* Sr2HfSnO6 (Fm-3m), pressure: 3 GPa: DFT (r2SCAN) cell parameter a 8.125 Å, crystal density 7.040 g/cc, mean distance between the tin site and the 6 closest atoms 2.028 Å
* Mg3ZnO4 (C2/m), -3.6% (001) biaxial strain, out-of-plane dimension fixed: vdW-DF-C09 strain energy per atom 35.16 meV atom⁻¹, mean in-plane stress (negative in compression) -17.83 GPa
* MnFe4B2P (I4/mcm), -3% biaxial strain in the (100) plane: DFT (PBEsol) electronic density of states near the Fermi level (within about 0.4 eV) 0.894 states/eV per atom, spin polarisation in the vicinity of the Fermi level -20.79 %, largest on-site spin moment 1.732 μB, strain energy per atom 18.86 meV atom⁻¹, mean in-plane stress (negative in compression) -10.40 GPa
* InBNSb (P3m1), -1.2% biaxial strain in the (0001) plane: DFT (r2SCAN) atomic volume 17.0 Å³ per atom
* Al (Fm-3m): DFT-LDA electronic density of states near the Fermi level (within about 0.2 eV) 0.378 states/eV per atom, average Fermi velocity 14.81 10⁵ m/s, G_VRH 35.43 GPa, Young's modulus (Voigt–Reuss–Hill average) 93.25 GPa, VRH Poisson's ratio 0.316, polycrystalline longitudinal sound velocity 6.816 km s⁻¹ [measured: shear modulus 26 GPa (bulk), Young's modulus 70 GPa (bulk), Poisson's ratio 0.345 (isotropic), longitudinal speed of sound 6.42 km/s (approximate)]
* InB2Sb3 (P3m1): DFT (PBEsol) electronic density of states near the Fermi level (within about 0.2 eV) 0.367 states/eV per atom
* Ti2SiTe6 (C2/m), (001)-plane biaxial strain: -2%: rev-vdW-DF2 atomic volume 27.5 Å³ per atom
* WMoS2Te2 (P3m1): r2SCAN+rVV10 formation energy -0.54 eV atom⁻¹